Simulation summary

We ran HSE06 hybrid DFT on a C vacancy near the interface of SiO2 on the polar faces of 4H-SiC (model 3) (0.7 Å into the 4H-SiC from interface 2, the C face, (000-1), of 4H-SiC against SiO2, at a site bonded to 4 Si) (remark: one site in one model; shallow levels aren't counted; the defect moves or rebonds away from this site; includes a wider rearrangement of the stack) and found that its most stable defect charge state at the valence-band edge of 4H-SiC is 2 e and its stable defect charge in the n-type limit (EF = E_CBM) of 4H-SiC is 0.00 e.